## a free-standing (110) film of 6 cation layers cut from rutile (P42/mnm) TiO2, 2×1 cell, bare
LDA on r2SCAN+rVV10 geometries results
remark: not checked against measurements; these methods wrongly put other TiO2 phases below rutile
energy difference ΔE relative to the bulk tetragonal rutile (P42/mnm) phase: 160.4 meV per cation